Crystal; System; Theory; Remark; Result
reaction Ti(CH3CH(CH3)O)(NH2)* → Ti(CH3CH(CH3)O)(NH)* + H* on N/Ti-terminated TiN(100); -; rev-vdW-DF2; "this method missed its lab check; the barrier may be too low, as DFT didn't follow the whole path"; energy barrier for the surface reaction from the adsorbed initial state 0.82 eV
surface reaction OSiO* → SiO* + O* on the Al-terminated γ-TiAl(110) surface; -; optB88-vdW//rev-vdW-DF2; the same calculation in rev-vdW-DF2 missed its lab check; energy barrier for the surface reaction from the adsorbed initial state 0.32 eV
*RuH(PF3)2 → *Ru(PF3)2 + *H over Ru(0001); -; rev-vdW-DF2; "this method missed its lab check; a bond is so stretched that an adsorbate may be little more than its pieces; a ligand is bound by another atom than usual"; energy barrier for the surface reaction from the adsorbed initial state 0.30 eV
*AlHI → *AlH + *I over Mo(110); -; rev-vdW-DF2; "this method missed its lab check; an adsorbate has partly split"; energy barrier for the surface reaction from the adsorbed initial state 0.02 eV
the reaction SiH3Cl* → SiH2Cl* + H* on Si-terminated tetragonal MoSi2(112) precovered with 14.5 F per nm²; 1.24 nm² cell; r2SCAN+rVV10//rev-vdW-DF2; "the same calculation in rev-vdW-DF2 missed its lab check on clean surfaces' barriers; the surface itself rearranges; the layer has a lower arrangement that the search missed; the layer rearranges into a higher form than its reference, and a lower one may exist; may include a further rebuilding of the surface"; energy barrier for the surface reaction from the adsorbed initial state 1.44 eV
*CH2CCHC → *CHCCHC + *H over Co(0001); -; RPBE//rev-vdW-DF2; -; energy barrier for the surface reaction from the adsorbed initial state 0.55 eV
SiBr2I* → SiBrI* + Br* on the Si-terminated NbSi2(10-12) surface; -; r2SCAN+rVV10//rev-vdW-DF2; the same calculation in rev-vdW-DF2 missed its lab check; energy barrier for the surface reaction from the adsorbed initial state 0.26 eV
reaction AlH2(acac)* → AlH(acac)* + H* on Al/Sc-terminated Al3Sc(111); acac: acetylacetonate; rev-vdW-DF2; this method missed its lab check; "energy barrier for the surface reaction from the adsorbed initial state 0.27 eV; ETS relative to the gas-phase reactant -1.50 eV"
the reaction NCCN* → 2 CN* on Rh(211); -; RPBE//rev-vdW-DF2; -; energy barrier for the surface reaction from the adsorbed initial state 0.37 eV
SiFI* → SiI* + F* on the Si-terminated Mo3Si(110) surface; -; rev-vdW-DF2; "this method missed its lab check; a lower path, on which other bonds change too, may exist; the barrier may be too low, as DFT didn't follow the whole path"; energy barrier for the surface reaction from the adsorbed initial state 1.05 eV
the reaction cyclo[CH(SiCl)CHCHCHCH]* → (Cp)* + SiCl* on Si-terminated IrSi(011) (axes b < a < c); -; rev-vdW-DF2; this method missed its lab check; energy barrier for the surface reaction from the adsorbed initial state 0.79 eV
the reaction Ni(Cp)* → Ni* + (Cp)* on Al/Ni-terminated NiAl(110); -; rev-vdW-DF2; this method missed its lab check; energy barrier for the surface reaction from the adsorbed initial state 1.74 eV